Within DFT (PBE), orthorhombic NdMnB4 (space group Pbam, orthorhombic) is found to have a formation energy per atom of -0.5 eV atom⁻¹.